We ran r2SCAN on Ba2YO3F in P4/nmm and found that its formation energy per atom is -3.5 eV atom⁻¹.